formula	symmetry	method	volume per atom [Å³/atom]
ZrTiNbN3	Imm2	PET-OMAD-S (machine-learned potential)	11
rhombohedral ordered AlAs0.5Sb0.5	R3m	PET-OMAD-S (machine-learned potential)	26